- Sr7Br12 in R-3: HSEsol volume 41.3 Å3/atom
- Li₃TaS₄ in P2/c: hybrid DFT (HSE06) volume 17.0 Å3/atom
- PtSnBr₄Cl₂ in P1: rev-vdW-DF2 volume 29.3 Å3/atom
- Na4HgCd2Ga in P-4m2, no spin: DFT (r2SCAN) E_f -0.14 eV/atom
- Sc₂Co₃Si in P6₃/mmc, spin-unpolarized: DFT (r2SCAN) bulk modulus 168 GPa
- Ca₂AuSb in Fm3̄m, share: 35: HSE06 with 35% exact exchange band gap calculated using HSE06 with 35% Hartree–Fock exchange 0.43 eV
- CsNb₃S₆ in P6̄2m: r2SCAN+rVV10 largest atomic magnetic moment 0.13 μ_B, μ_0M_s 0.03 T, absolute spin polarisation at the Fermi level 30 %
- Hf₄Nb₂O₁₃ in Ima2: r2SCANh E_f -3.45 eV/atom
- Mn₂GeO₅ in Pmmn: r2SCAN+U+rVV10 largest atomic magnetic moment 3.24 μ_B, μ_0M_s 0.00 T, min(E_non-FM) − EFM -17 meV per magnetic atom
- CsNaCdTe2 in P3m1: HSEsol E_f -0.90 eV/atom
- LiSm2IrO6 in P21/c: DFT (r2SCAN) crystallographic density Dx 8.41 g/cm^3, decomposition energy (negative if stable) -18 meV per atom
- Ge₄Te₂SeS in R3m: DFT (PBE) E_f -0.14 eV/atom